First-principles data

[HSE03] Ag3AlS4 (I-42m): calculated band gap = 0.00 eV
[DFT-r2SCAN] Ba2IrO4 (I4/mmm), +2% biaxial strain in (001), no Poisson relaxation: mean nearest-neighbour (NN) spacing = 2.235 Å, shortest Ba–neighbor distance in the first coordination shell = 2.700 Å, distance from barium to the furthest atom in its first coordination sphere = 2.895 Å
[MN15-L] PdNO2F6 (Cmmm): average DOS within approximately ±0.2 eV of the Fermi level = 0.517 states/eV per atom, spin polarization around the Fermi energy = -93.32 %, maximum spin magnetic moment on a single atom = 0.408 μ_B
[DFT (LDA)] K2InBiCl6 (R3) (remark: doubtful: it includes the strain energy of another functional's geometry): formation enthalpy = -1.48 eV atom⁻¹